Calculated properties

In3O6Sc [R-3]
functional: GGA-PBEsol
hole conductivity effective mass (directional harmonic mean): 2.134 m_e

SrSnO3 [Imma], +3.6% uniaxial strain along [010]
functional: GGA-PBEsol
remark: doubtful
hole conductivity effective mass (directional harmonic mean): 1.690 m_e

ordered LiTaSe0.5S1.5 [P3m1]
functional: WC
hole conductivity effective mass (directional harmonic mean): 0.623 m_e

Ba4Ta2O9 [P63/m], at 12 GPa
functional: GGA-PBEsol
remark: doubtful
hole conductivity effective mass (directional harmonic mean): 2.020 m_e

AlCsSe2 [C2/c]
functional: AM05
hole conductivity effective mass (directional harmonic mean): 1.534 m_e

CsSbTe2 [R3m]
functional: GGA-PBEsol
remark: doubtful
hole conductivity effective mass (directional harmonic mean): 1.367 m_e

ordered As2S1.5Te1.5, 2D slab, +1.5% biaxial strain in its plane
functional: GGA-PBEsol
remark: doubtful
hole conductivity effective mass (directional harmonic mean): 0.293 m_e

NaBrF [I4/mmm]
functional: SCAN
hole conductivity effective mass (directional harmonic mean): 1.205 m_e

AuCl4Ga [I-4]
functional: GGA-PBEsol
remark: doubtful
hole conductivity effective mass (directional harmonic mean): 4.362 m_e

4H-SiC [P63mc], +3% shear strain between [1-100] and [11-20]
functional: TASK
hole conductivity effective mass (directional harmonic mean): 0.660 m_e
expt.: unstrained SiC (4H, P63mc): hole mass 1 m_e (300 K)

Rb2AsGeH [P21/m]
functional: TPSS
hole conductivity effective mass (directional harmonic mean): 0.422 m_e

HI2K [R-3m]
functional: GGA-PBEsol
hole conductivity effective mass (directional harmonic mean): 1.048 m_e
elastic stiffness c11: 8.02 GPa
elastic stiffness c12: 6.64 GPa
elastic stiffness c13: 7.78 GPa
elastic stiffness c33: 17.77 GPa

C4Br4S3 [P-1]
functional: DFT-LDA
remark: doubtful
hole conductivity effective mass (directional harmonic mean): 2.738 m_e

HfO10V2W [P4]
functional: r²SCAN
remark: doubtful
hole conductivity effective mass (directional harmonic mean): 0.590 m_e

C10H14N4O3 [P-1], at 2 GPa
functional: HSE12s
remark: doubtful
hole conductivity effective mass (directional harmonic mean): 5.947 m_e

C7H8O2S [P-1]
functional: HSE06+D3
remark: doubtful
hole conductivity effective mass (directional harmonic mean): 4.077 m_e